Relaxed structures from a DFT study of (CH3)3CNH2 adsorbed on Rh(111) precovered with 7.9 CO per nm²

They can include metastable forms and reference structures, such as a clean host or a free molecule. Learned potentials proposed many of the starting structures, and made any amorphous part.

A slab (C12H11NO8Rh64), relaxed in rev-vdW-DF2 with the first 32 atoms held:
96
Lattice="10.7803 0 0 -5.3901 9.336 0 0 0 25" pbc="T T F"
Rh 0 1.556 6
Rh 2.695 1.556 6
Rh 5.39 1.556 6
Rh 8.085 1.556 6
Rh -1.347 3.89 6
Rh 1.347 3.89 6
Rh 4.043 3.89 6
Rh 6.738 3.89 6
Rh -2.695 6.224 6
Rh 0 6.224 6
Rh 2.695 6.224 6
Rh 5.39 6.224 6
Rh -4.043 8.558 6
Rh -1.348 8.558 6
Rh 1.348 8.558 6
Rh 4.043 8.558 6
Rh 1.347 0.778 8.2
Rh 4.043 0.778 8.2
Rh 6.738 0.778 8.2
Rh 9.433 0.778 8.2
Rh 0 3.112 8.2
Rh 2.695 3.112 8.2
Rh 5.39 3.112 8.2
Rh 8.085 3.112 8.2
Rh -1.347 5.446 8.2
Rh 1.347 5.446 8.2
Rh 4.043 5.446 8.2
Rh 6.738 5.446 8.2
Rh -2.695 7.78 8.2
Rh 0 7.78 8.2
Rh 2.695 7.78 8.2
Rh 5.39 7.78 8.2
Rh 2.683 9.333 10.338
Rh 0.003 0.008 10.373
Rh -1.341 2.342 10.367
Rh 1.34 2.334 10.389
Rh 4.041 2.341 10.379
Rh 6.734 2.338 10.359
Rh -2.693 4.671 10.366
Rh -0.01 4.679 10.355
Rh 2.691 4.668 10.371
Rh 5.383 4.663 10.375
Rh -4.042 7.005 10.37
Rh -1.341 7.001 10.385
Rh 1.334 7.004 10.362
Rh 4.038 6.995 10.364
Rh -2.691 9.329 10.364
Rh -0.005 9.334 10.368
Rh -4.095 8.592 12.52
Rh 4.043 8.592 12.501
Rh 8.091 1.549 12.552
Rh 2.674 1.575 12.605
Rh -1.336 3.878 12.553
Rh 1.312 3.87 12.623
Rh 1.373 8.556 12.563
Rh -0.048 1.5 12.699
Rh 5.403 1.556 12.67
Rh 3.969 3.927 12.701
Rh 6.745 3.89 12.652
Rh -2.738 6.25 12.654
Rh -0.002 6.228 12.722
Rh 5.368 6.215 12.657
Rh 2.699 6.27 12.662
Rh -1.382 8.592 12.68
C 6.831 2.329 14.02
C 2.633 3.058 14.046
C -0.059 4.562 14.023
C 6.954 5.302 14.122
C 4.014 5.596 14.105
C -1.655 7.171 14.126
C 1.457 7.151 14.059
C 4.488 0.574 14.168
H -4.281 8.468 14.658
H 3.979 8.471 14.658
N -0.165 1.583 14.852
H -1.021 2.127 15.033
H 0.608 2.211 15.117
O 7.012 2.252 15.192
O 2.565 2.977 15.233
O -0.153 4.481 15.206
O 1.429 7.26 15.235
O 4.436 0.625 15.338
O 6.9 5.327 15.296
O 4.032 5.598 15.286
O -1.611 7.13 15.299
C 3.986 8.944 15.67
C -4.281 8.955 15.666
H 2.024 0.218 15.767
H 8.455 0.2 15.777
C -0.153 0.445 15.85
H -4.245 8.127 16.388
H 3.96 8.109 16.383
C -0.152 1.1 17.243
H 0.742 1.726 17.383
H 9.733 1.725 17.383
H -0.153 0.321 18.018

A slab (C12H11NO8Rh64), relaxed in rev-vdW-DF2 with the first 32 atoms held:
96
Lattice="10.7803 0 0 -5.3901 9.336 0 0 0 25" pbc="T T F"
Rh 0 1.556 6
Rh 2.695 1.556 6
Rh 5.39 1.556 6
Rh 8.085 1.556 6
Rh -1.347 3.89 6
Rh 1.347 3.89 6
Rh 4.043 3.89 6
Rh 6.738 3.89 6
Rh -2.695 6.224 6
Rh 0 6.224 6
Rh 2.695 6.224 6
Rh 5.39 6.224 6
Rh -4.043 8.558 6
Rh -1.348 8.558 6
Rh 1.348 8.558 6
Rh 4.043 8.558 6
Rh 1.347 0.778 8.2
Rh 4.043 0.778 8.2
Rh 6.738 0.778 8.2
Rh 9.433 0.778 8.2
Rh 0 3.112 8.2
Rh 2.695 3.112 8.2
Rh 5.39 3.112 8.2
Rh 8.085 3.112 8.2
Rh -1.347 5.446 8.2
Rh 1.347 5.446 8.2
Rh 4.043 5.446 8.2
Rh 6.738 5.446 8.2
Rh -2.695 7.78 8.2
Rh 0 7.78 8.2
Rh 2.695 7.78 8.2
Rh 5.39 7.78 8.2
Rh 6.73 2.341 10.34
Rh -1.358 7.006 10.341
Rh 4.034 7.007 10.345
Rh 2.686 0.002 10.373
Rh -1.349 2.341 10.374
Rh 1.341 2.338 10.351
Rh 4.037 2.341 10.373
Rh -0.007 4.666 10.375
Rh 2.699 4.666 10.383
Rh 5.381 4.674 10.376
Rh 8.081 4.671 10.37
Rh 1.347 7.009 10.387
Rh 6.728 7.007 10.376
Rh -5.386 9.334 10.383
Rh 0.005 9.333 10.389
Rh 2.689 9.332 10.387
Rh 5.4 1.562 12.526
Rh -1.347 8.548 12.527
Rh -0.009 1.556 12.643
Rh 2.701 1.553 12.574
Rh 8.073 1.555 12.574
Rh 1.343 3.898 12.644
Rh 6.734 3.892 12.589
Rh -2.698 6.226 12.59
Rh -0.006 6.236 12.574
Rh 2.68 6.233 12.618
Rh 5.382 6.228 12.632
Rh 4.028 8.565 12.617
Rh 4.069 3.844 12.683
Rh -1.384 3.911 12.695
Rh -3.99 8.558 12.682
Rh 1.269 8.604 12.72
C 9.431 0.818 14.013
C 1.354 2.328 14.024
C 1.305 5.427 14.013
C 6.725 5.45 14.014
C 4.025 7.01 14.033
C -1.43 3.933 14.537
C 4.062 3.864 14.523
C -4.008 8.544 14.522
H 5.405 1.531 14.775
H -1.316 8.739 14.765
N 1.416 8.517 14.869
H 1.495 7.511 15.076
H 2.346 8.906 15.076
O 9.309 0.83 15.202
O 1.454 2.269 15.204
O 6.783 5.415 15.198
O 1.229 5.53 15.201
O 4.004 7.023 15.221
O -1.433 3.932 15.688
O 4.043 3.907 15.673
O -4.053 8.532 15.672
C 5.825 1.258 15.77
H -0.855 7.361 15.819
C -0.886 8.459 15.754
H 6.82 1.72 15.858
C 0.489 9.083 15.913
H 5.16 1.696 16.526
H -1.578 8.841 16.517
C 1.091 8.7 17.276
H 1.155 7.607 17.384
H 2.099 9.125 17.393
H 0.457 9.09 18.085

A slab (C12H11NO8Rh64), relaxed in rev-vdW-DF2 with the first 32 atoms held:
96
Lattice="10.7803 0 0 -5.3901 9.336 0 0 0 25" pbc="T T F"
Rh 0 1.556 6
Rh 2.695 1.556 6
Rh 5.39 1.556 6
Rh 8.085 1.556 6
Rh -1.347 3.89 6
Rh 1.347 3.89 6
Rh 4.043 3.89 6
Rh 6.738 3.89 6
Rh -2.695 6.224 6
Rh 0 6.224 6
Rh 2.695 6.224 6
Rh 5.39 6.224 6
Rh -4.043 8.558 6
Rh -1.348 8.558 6
Rh 1.348 8.558 6
Rh 4.043 8.558 6
Rh 1.347 0.778 8.2
Rh 4.043 0.778 8.2
Rh 6.738 0.778 8.2
Rh 9.433 0.778 8.2
Rh 0 3.112 8.2
Rh 2.695 3.112 8.2
Rh 5.39 3.112 8.2
Rh 8.085 3.112 8.2
Rh -1.347 5.446 8.2
Rh 1.347 5.446 8.2
Rh 4.043 5.446 8.2
Rh 6.738 5.446 8.2
Rh -2.695 7.78 8.2
Rh 0 7.78 8.2
Rh 2.695 7.78 8.2
Rh 5.39 7.78 8.2
Rh 2.683 9.333 10.337
Rh 0.003 0.008 10.373
Rh -1.341 2.342 10.367
Rh 1.34 2.334 10.389
Rh 4.041 2.341 10.379
Rh 6.734 2.338 10.359
Rh -2.693 4.671 10.366
Rh -0.011 4.679 10.355
Rh 2.691 4.668 10.371
Rh 5.382 4.662 10.375
Rh -4.042 7.005 10.37
Rh -1.341 7 10.385
Rh 1.334 7.003 10.362
Rh 4.038 6.995 10.364
Rh -2.691 9.329 10.364
Rh -0.005 9.334 10.367
Rh -4.096 8.592 12.52
Rh 4.043 8.592 12.5
Rh 8.091 1.549 12.552
Rh 2.674 1.576 12.606
Rh -1.336 3.877 12.553
Rh 1.312 3.87 12.623
Rh 1.373 8.556 12.563
Rh -0.048 1.501 12.699
Rh 5.403 1.556 12.67
Rh 3.969 3.928 12.701
Rh 6.744 3.89 12.652
Rh -2.739 6.249 12.654
Rh -0.004 6.228 12.724
Rh 5.367 6.215 12.655
Rh 2.698 6.27 12.662
Rh -1.383 8.592 12.678
C 6.829 2.328 14.02
C 2.632 3.058 14.047
C -0.058 4.559 14.024
C 6.959 5.299 14.123
C 4.016 5.595 14.105
C -1.645 7.165 14.123
C 1.459 7.151 14.059
C 4.482 0.575 14.166
H -4.287 8.46 14.654
H 3.975 8.47 14.655
N -0.161 1.581 14.853
H -1.013 2.13 15.036
H 0.617 2.203 15.119
O 7.009 2.251 15.192
O 2.563 2.977 15.233
O -0.153 4.477 15.206
O 1.431 7.26 15.236
O 4.428 0.627 15.336
O 6.905 5.324 15.296
O 4.034 5.598 15.285
O -1.604 7.127 15.297
C -4.286 8.946 15.663
C 3.982 8.945 15.666
H 2.021 0.206 15.766
H 8.453 0.203 15.77
C -0.154 0.44 15.848
H -4.252 8.116 16.383
H 3.952 8.111 16.381
C -0.152 1.092 17.242
H 0.742 1.718 17.383
H 9.733 1.716 17.384
H -0.152 0.311 18.015

A slab (C12H11NO8Rh64), relaxed in rev-vdW-DF2 with the first 32 atoms held:
96
Lattice="10.7803 0 0 -5.3901 9.336 0 0 0 25" pbc="T T F"
Rh 0 1.556 6
Rh 2.695 1.556 6
Rh 5.39 1.556 6
Rh 8.085 1.556 6
Rh -1.347 3.89 6
Rh 1.347 3.89 6
Rh 4.043 3.89 6
Rh 6.738 3.89 6
Rh -2.695 6.224 6
Rh 0 6.224 6
Rh 2.695 6.224 6
Rh 5.39 6.224 6
Rh -4.043 8.558 6
Rh -1.348 8.558 6
Rh 1.348 8.558 6
Rh 4.043 8.558 6
Rh 1.347 0.778 8.2
Rh 4.043 0.778 8.2
Rh 6.738 0.778 8.2
Rh 9.433 0.778 8.2
Rh 0 3.112 8.2
Rh 2.695 3.112 8.2
Rh 5.39 3.112 8.2
Rh 8.085 3.112 8.2
Rh -1.347 5.446 8.2
Rh 1.347 5.446 8.2
Rh 4.043 5.446 8.2
Rh 6.738 5.446 8.2
Rh -2.695 7.78 8.2
Rh 0 7.78 8.2
Rh 2.695 7.78 8.2
Rh 5.39 7.78 8.2
Rh 0 0.011 10.381
Rh -1.342 2.337 10.375
Rh 1.336 2.331 10.386
Rh 4.04 2.338 10.374
Rh 6.737 2.334 10.357
Rh -2.693 4.668 10.369
Rh -0.012 4.68 10.352
Rh 2.695 4.664 10.354
Rh 5.39 4.667 10.368
Rh -1.353 6.999 10.374
Rh 1.337 6.996 10.362
Rh 4.034 6.998 10.36
Rh 6.728 7.006 10.377
Rh -2.694 9.33 10.367
Rh 0.002 9.329 10.382
Rh 2.671 9.331 10.365
Rh -4.097 8.595 12.524
Rh 4.044 8.584 12.515
Rh 5.4 1.551 12.642
Rh 8.094 1.558 12.565
Rh -1.331 3.875 12.562
Rh 1.334 3.883 12.611
Rh 3.985 3.896 12.598
Rh 6.743 3.889 12.642
Rh 0.002 6.216 12.614
Rh 2.719 6.247 12.597
Rh 1.376 8.519 12.646
Rh -0.036 1.504 12.709
Rh 2.693 1.557 12.678
Rh -2.739 6.236 12.663
Rh 5.374 6.206 12.723
Rh -1.381 8.567 12.67
C 6.787 2.331 14.014
C 2.67 3.195 14.033
C -0.014 4.663 13.982
C 4.22 0.732 14.1
C 6.783 5.366 14.117
C -1.766 7.222 14.138
C 3.961 6.052 14.155
C 1.289 8.12 14.452
H -4.415 8.477 14.7
H 3.842 8.766 14.834
N -0.075 1.682 14.866
H -0.898 2.275 15.044
H 0.731 2.286 15.081
O 6.929 2.26 15.191
O 2.652 3.197 15.223
O -0.101 4.637 15.17
O 4.208 0.769 15.279
O 6.787 5.346 15.296
O 3.873 6.002 15.326
O -1.683 7.17 15.308
O 1.224 7.903 15.581
H 2.044 0.15 15.747
C -4.316 8.978 15.695
C 3.971 9.209 15.844
C -0.089 0.592 15.918
H 8.517 0.553 16.026
H -4.328 8.166 16.436
H 3.929 8.382 16.565
C 0.064 1.303 17.273
H 1.021 1.843 17.33
H -0.756 2.018 17.437
H 0.039 0.56 18.083
